PW6B95-D3(BJ)//ωB97X-D3(BJ) run on gas-phase ligand exchange Mo(CH2CHCH2)Cp(CO)2 + BCl3 → MoCpCl(CO)2 + BCl2CH2CHCH2 (remark: not checked against measurements) finished: H(TS) − ΣH(isolated starting reactants) at 298 K for step 1 of 2 on the singlet path = 52.8 kJ/mol
HSE06 on r²SCAN geometries run on amorphous In-Ga-Zn-O (In:Ga:Zn = 2:3:1), O atom (bonded to 1 Ga and 2 Zn; 3.84 Å from the defect) at an O vacancy (charge 0; the missing O was bonded to 2 Ga and 1 Zn; nearest metals Ga at 1.6 Å, Ga at 1.7 Å, Zn at 2.7 Å, Ga at 3.4 Å and Zn at 3.5 Å) (remark: such values missed their lab check; a learned potential made the glass) finished: NQCC C_Q for ¹⁷O = 4.63 MHz
r²SCAN+rVV10 on r²SCAN geometries run on single interstitial Ir atom in a-TiO2, average of the lowest-energy sites of the cells (remark: not checked against measurements; a learned potential made the glass) finished: trap level E_t − E_v (3+/1+) = 2.13 eV
ωB97M-V//r²SCAN+rVV10 run on β-ZrF4(-111), ligand transfer F* + Al(C2H5)3 → C2H5* + AlF(C2H5)2, which hands C2H5 to a top Zr atom (originally bonded to 6 F), 1.80 nm² cell (remark: not checked against measurements) finished: initial-state adsorption energy E_ads (negative values indicate binding) = -1.01 eV, ΔE_r from isolated reactants to desorbed products = 0.15 eV, reaction energy with products still adsorbed, relative to the separated reactants = -0.87 eV, energy change on desorption of the gaseous product = 1.02 eV
HSE06 on r²SCAN geometries run on 3C-SiC (F-43m) with Be on 3.12% of the Si sites (1.5×10²¹ cm⁻³), periodic array of neutral dopants, at the undoped r2SCAN lattice, site symmetry 3m, no spin-orbit coupling (remark: not checked against measurements) finished: calculated undoped host band gap = 2.223 eV
LAK on r²SCAN geometries run on amorphous InGaZnO4 of low density (5.24 g/cm³), Ga atom (neighbours O at 1.81, 1.87 and 1.87 Å; nearest metal Ga at 2.92 Å; 2.26 Å from the defect) with the most spin in its sphere at an O vacancy holding one H (charge 0; as H on metal; the missing O was bonded to 2 Ga and 1 Zn; nearest metals Ga at 1.7 Å, Zn at 2.0 Å, Ga at 2.3 Å, Zn at 3.0 Å and Zn at 3.4 Å) (remark: a learned potential made the glass; it may ionize in a larger cell; this form is never the stable one in HSE06) finished: atomic s spin population ρ_s in the PAW sphere = 0.053 electrons, on-site p spin magnetisation within the PAW radius = 0.071 electrons, spin-up minus spin-down d occupation in the atom's PAW sphere = 0.012 electrons
PBEsol run on polar orthorhombic (Pca21) ZrO2 with In on 6.25% of the cation sites and compensating vacancies on 1.56% of the O sites, clamped to the polar phase's (111) plane at +2% biaxial strain, in its own lowest orientation, one quasi-random Zr30In2O63 cell (remark: not checked against measurements) finished: smallest pseudocubic lattice constant = 5.100 Å, intermediate pseudocubic lattice parameter = 5.111 Å, longest pseudocubic lattice constant = 5.309 Å
r²SCAN on HSE06 geometries run on rutile TiO2, complex of fluorine incorporated on the oxygen sublattice and fluorine incorporated on the oxygen sublattice, charge +1, spin 1/2, about C1 symmetry, nucleus: Ti with 6 O at 1.86 to 2.03 Å, 2.87 Å from the atom with the most spin (remark: this charge is never the stable one) finished: net spin within the atom's Voronoi cell = 0.110 electrons
rev-vdW-DF2 run on CH2CHC* + O* → CHCHC* + OH* on Pt(111) (remark: not checked against measurements) finished: Δ_rE for separately adsorbed species = 0.40 eV
HSE06-D3//r²SCAN+rVV10 run on acetic acid adsorbed on GaN(10-10), with one F on each top Ga and one H on each top N, non-dissociative adsorption, θ = 1.01 nm⁻² (remark: not checked against measurements) finished: binding energy to the surface (negative if bound) = -0.95 eV
transition-state theory on r²SCAN+rVV10 run on amorphous SiO2 with 4.1 OH per nm², etch step (*O)2Si(OH)2 + HF(g) + H2O(g) → (*O)SiF(OH)2 + *OH + H2O(g) (HF breaking the Si-O back bond, with H2O as the proton's relay), at a site where one Si atom starts bonded to O at 1.60, O at 1.63, O at 1.64, O at 1.64 Å, 1.45 nm² cell (remark: this method missed its lab check on barriers; one patch of a glass that a learned potential made; one site of one small amorphous model; the surface is metastable, as it has a lower form) finished: common logarithm of the elementary-step rate constant in s⁻¹ at 25 °C, referenced to the adsorbed state = -1.8, common logarithm of the elementary-step rate constant in s⁻¹ at 250 °C, referenced to the adsorbed state = 3.8, common logarithm of the elementary-step rate constant in s⁻¹ at 600 °C, referenced to the adsorbed state = 6.8
ωB97X-D3(BJ) run on the transition state of the gas-phase ligand exchange MoO2(acac)2 + BCl3 → MoO2(acac)Cl + BCl2OC(CH3)(CHC(CH3)(O)), singlet path; acac: acetylacetonate finished: unsigned imaginary frequency ν_i = 49 1/cm, sum of Hirshfeld charges on the atoms of the first reactant = 0.26 e
r²SCAN+rVV10 run on one Sr atom on free-standing monolayer 1H-MoSe2 with O in place of one Se of the upper face, where it lands from below (remark: this method missed its lab check) finished: out-of-plane position relative to the sheet centre plane = -3.96 Å
RPBE on rescaled r²SCAN geometries run on Mo3Si (space group Pm-3n), bound He–vacancy pair, with the vacancy on the Si site,, He surrounded by 2 Mo and 4 Si, one Mo atom transferred from the Mo to the Si sublattice (remark: not checked against measurements) finished: binding energy of interstitial helium to the vacancy excluding ZPE (positive for attraction) = 3.26 eV, E_b(He–vacancy) for interstitial He (positive = bound, incl. r²SCAN ZPE) = 3.27 eV
r2SCAN run on Nb4N3 (space group I4/mmm), bound H–vacancy pair, with the vacancy on the Nb site,, most stable inequivalent Nb site, H coordinated by 5 Nb, vacancy formation included, μ_H from H2 gas, μ_Nb from elemental Nb (remark: not checked against measurements) finished: energy of solution ΔE_sol (ZPE not included) = 0.98 eV, heat of solution with zero-point correction = 0.99 eV
HSE06 run on sinoite (Si2N2O), nickel incorporated on the silicon sublattice, net charge -2, spin quantum number 1, approx. C1 local symmetry finished: total spin population on the N atoms = 0.17 electrons, total spin population on the Ni atoms = 1.74 electrons, total spin population on the O atoms = 0.05 electrons, total spin population on the Si atoms = 0.04 electrons
B2GP-PLYP-D3(BJ)//ωB97X-D3(BJ) run on the gas-phase dissociative ionization e⁻ + Ti(NMe2)2(OH)2 → Ti(NMe2)(OH)2 + NMe2⁺ (rearranged) + 2 e⁻ (remark: not checked against measurements) finished: minimum energy thermochemically required for the reaction at 0 K = 8.98 eV
transition-state theory with Eckart tunneling on ωB97M-V//ωB97X-D3(BJ) run on gas-phase protolysis TaH3Cp2 + HI → TaH2Cp2I + H2 (remark: this method missed its lab check on rates) finished: log10 of the high-pressure-limit rate constant (cm³ molecule⁻¹ s⁻¹) at 100 °C = -19.4, log10 of the high-pressure-limit rate constant (cm³ molecule⁻¹ s⁻¹) at 200 °C = -18.0, log10 of the high-pressure-limit rate constant (cm³ molecule⁻¹ s⁻¹) at 300 °C = -17.0, log10 of the high-pressure-limit rate constant (cm³ molecule⁻¹ s⁻¹) at 400 °C = -16.2
r²SCAN ΔSCF run on amorphous In-Ga-Zn-O (In:Ga:Zn = 1:3:6), Zn atom (neighbours O at 1.90, 2.17 and 2.17 Å; H at 1.57 Å; nearest metal Zn at 2.82 Å; 1.57 Å from the defect) at interstitial H (charge -1; as H on metal; nearest metals Zn at 1.6 Å, Zn at 1.8 Å, Ga at 2.5 Å, Zn at 3.1 Å and In at 3.2 Å) (remark: not checked against measurements; a learned potential made the glass; usually not the lowest form at this charge; without the cell's charged background, about 0.2 eV higher per unit of positive charge) finished: Zn 2p core-level binding energy shift relative to the Zn average in the defect-free film = 0.26 eV
PBEsol at r²SCAN's lattice run on wurtzite AlN (space group P63mc), B on Al's site next to Y on Al's site, charge -1, Cs symmetry finished: minimum B-N bond distance at the defect site = 1.512 Å
PBEsol ΔSCF on r²SCAN+rVV10 geometries run on pristine (-111) facet of m-HfO2, surface Hf atom (bonded to 6 O, and to N of the adsorbate; 0.9 Å below the adsorbate-free surface's top heavy atom; one of 3 alike) beside the adsorbed product of the step Zr(NMe2)4 → Zr(NMe2)3* + NMe2*, at a coverage of 0.76/nm² (remark: its lab check passed, but had no case like this; the product may have lower forms; less sure for a transition metal in a compound) finished: Hf 4f7/2 BE shift from the substrate signal = -0.04 eV
r²SCAN+rVV10 run on bare (0001)-oriented cobalt surface, C atom (in CH3; bonded to 3 H, and to 3 Co of the surface; one of 3 alike) of the adsorbed product of the step AlMe* → Al* + Me* (earlier: AlMe3 monomer dissociates at its bond to Me, then the fragment gives Me to the face), at a coverage of 1.19/nm² (remark: the product may have lower forms) finished: C–H bond length = 1.11 Å, shortest C–Co bond length to the surface = 2.17 Å, max. C-Co bond length (adsorbate-substrate) = 2.18 Å, height along the surface normal, measured from the adsorbate-free slab's topmost heavy atom = 1.7 Å
PBEsol ΔSCF on r²SCAN+rVV10 geometries run on pristine (010) facet of Pnma NiSi (smallest lattice constant b), I atom (in I2Ti; bonded to Ti, and to Ni of the surface; one of 2 alike) of reacted TiI4 (split into I2Ti (on Ni and Si), I (on Si) and I (on Ni)), at a coverage of 0.89/nm² (remark: its lab check passed, but had no case like this; the thin slab distorts; the surface is metastable, as it has a lower form; other products may be lower) finished: binding energy of the I 3d5/2 photoemission line (zero at the Fermi level, calibrated using one measured line) = 619.27 eV
G0W0@ωB97X-D3(BJ)//ωB97X-D3(BJ) run on gaseous Mo(CO)2(PH3), name: dicarbonyl(phosphine)molybdenum (remark: not checked against measurements) finished: binding energy of occupied level 1 counted down from the HOMO, degenerate levels counted once = 7.2 eV, binding energy of occupied level 2 counted down from the HOMO, degenerate levels counted once = 7.3 eV, binding energy of occupied level 3 counted down from the HOMO, degenerate levels counted once = 7.6 eV, binding energy of occupied level 4 counted down from the HOMO, degenerate levels counted once = 11.5 eV, binding energy of occupied level 5 counted down from the HOMO, degenerate levels counted once = 13.5 eV, binding energy of occupied level 6 counted down from the HOMO, degenerate levels counted once = 13.7 eV